{"formula": "MgHfO3", "sg": "P4mm", "xc": "SevenNet-0 (machine-learned potential)", "remark": "without LO-TO splitting", "highest Γ-point phonon frequency [cm⁻¹]": 629}
{"formula": "rock-salt TiN", "sg": "Fm-3m", "case": "+1% uniaxial strain along [001], other dimensions held", "xc": "LDA", "remark": "without LO-TO splitting", "highest Γ-point phonon frequency [cm⁻¹]": 551}